{"formula": "ordered MgTe₀.₂₅Se₀.₇₅", "sg": "R3m", "xc": "r2SCAN with spin-orbit coupling, ΔSCF scaled to measurement", "A-band excitation energy of Sb(III) [eV]": 2.01}